crystal & symmetry & theory & result \\
\hline
Cs4AuI2Cl & P2/m & r2SCAN+rVV10 shifted to the HSE06 gap & static refractive index n(0) 1.79; optical permittivity ε_opt 3.19; refractive index at 589 nm 1.85; birefringence Δn at long wavelengths 0.005; double refraction for 589 nm light 0.008; Abbe number V_d 17 \\
V₂WSe₂S₄ & P3m1, trigonal & r2SCAN+rVV10 & net spin moment 0.2 μB per atom \\